Computed values

| crystal | symmetry | system | functional | remark | result |
|---|---|---|---|---|---|
| pentatitanium trisilicide (Ti5Si3) | P6_3/mcm | Ru diffusion via vacancies, Ti-site substitutional–vacancy pair, vacancy also on the Ti site | r2SCAN | not checked against measurements; activation energies built on it missed their lab check | migration barrier Em (∥ [001]) 3.01 eV; upper bound on the migration barrier for three-dimensional diffusion 3.77 eV; highest saddle-point energy for solute jumps, relative to the most stable solute–vacancy pair 2.91 eV |
| a-InGaZnO4 cooled at a rate of 270 × 10¹² K/s | - | In atom (neighbours O at 2.16, 2.17, 2.19 and 2.28 Å; H at 1.76 Å; nearest metal Zn at 3.07 Å; 1.76 Å from the defect) at interstitial H (charge -1; as H on metal; nearest metals In at 1.8 Å, Zn at 2.1 Å, In at 2.8 Å, Ga at 3.1 Å and Zn at 3.3 Å) | r2SCAN ΔSCF | not checked against measurements; a learned potential made the glass; usually not the lowest form at this charge; includes a lasting rearrangement of the glass; without the cell's charged background, about 0.2 eV higher per unit of positive charge | EB(In 3d) − ⟨EB(In 3d, defect-free film)⟩ 0.03 eV |
| reaction Ru(cyclo[CH2CHCHCHCHCH])(CO)3* → Ru(CO)3* + cyclo[CH2CHCHCHCHCH]* on Ru/Si-terminated CsCl-type RuSi(110) | - | - | harmonic transition-state theory on rev-vdW-DF2 | this method missed its lab check on barriers; only an estimate, as no saddle converged | log10 kf(200 °C) in s⁻¹ 8.8; log10 kf(300 °C) in s⁻¹ 9.6; log10 kf(400 °C) in s⁻¹ 10.2; log10 of the reverse rate constant in s⁻¹ at 300 °C, per site at unit coverages 3.1 |
| gaseous InMe3(thf)⁺ | - | doublet, cation of: trimethyl(tetrahydrofuran)indium | ωB97X-D3(BJ) | - | largest ∠C–In–O 100 degrees |
| splitting of a free, rearranged CFBr3⁺ ion into neutral CFBr2 and a singly charged bromine cation | - | - | ωB97M-V//ωB97X-D3(BJ) | not checked against measurements | ΔE_diss(0 K) 3.90 eV |
| m-ZrO2 (-111) slab in vacuum (P21/c, 5 cation layers) | - | HCl coverage of 1 per 44 Å² on each side | r2SCAN+rVV10 | not checked against measurements | average cation–Cl bond length for surface Cl coordinated to 1 cation 2.61 angstrom; average Bader charge of surface Cl bonded to 1 cation -0.73 e; average surface M–O_3c bond length 2.13 angstrom; mean Bader charge of 3-coordinate oxygen at the surface -1.31 e; average surface M–O_4c bond length 2.19 angstrom; mean Bader charge of 4-coordinate oxygen at the surface -1.35 e |
| gaseous SiH3(CF3) | - | name: (trifluoromethyl)silane | PBE0-D3(BJ)//ωB97X-D3(BJ) | not checked against measurements | vertical ionization potential 12.04 eV |
| amorphous In-Zn oxide (In:Zn = 1:1) | - | In atom (bonded to 6 O; to 5 O without the defect; 3.53 Å from the defect) at an O vacancy holding two H (charge 0; as two H on metals; the missing O was bonded to 4 In; nearest metals In at 2.1 Å, In at 2.1 Å, In at 2.3 Å, In at 2.5 Å and In at 3.5 Å) | LAK on r2SCAN geometries | such values missed their lab check, which had only other elements; a learned potential made the glass; includes a lasting rearrangement of the glass; the sign means little, as η is near 1 | ¹¹⁵In C_Q -181 MHz |